Simulation summary

1. ScBi2FeO6 [R3], +0.75% uniaxial strain along [0001]: HSEsol (remark: not the ground state) max. atomic spin moment ms 3.970 Bohr magnetons
2. In2MnFeO6 [#187], +3.38% shear deformation between [0001] and [1-100]: DFT (PBE) max. atomic spin moment ms 3.942 Bohr magnetons, elastic strain energy 3.309 meV atom⁻¹, τ_shear 2.577 GPa
3. Zr3Ni3C [#227]: DFT (PBE) max. atomic spin moment ms 0.000 Bohr magnetons
4. Eu2CrGa8 [#123]: PBE+U max. atomic spin moment ms 6.670 Bohr magnetons
5. Ti3VO8 [#8], -2% equibiaxial strain in (001): DFT-LDA max. atomic spin moment ms 0.941 Bohr magnetons
6. DyAlO3 [R-3c]: DFT (PBEsol) max. atomic spin moment ms 4.832 Bohr magnetons [expt.: DyAlO3 (Pnma): ordered moment = 8.2 μB (for Dy, 1.5 K)]
7. TlMn4Ni3O12 [Im-3]: r2SCAN meta-GGA max. atomic spin moment ms 3.240 Bohr magnetons
8. La2FeAlO6 [#123]: HSE06 hybrid DFT (remark: doubtful) max. atomic spin moment ms 1.743 Bohr magnetons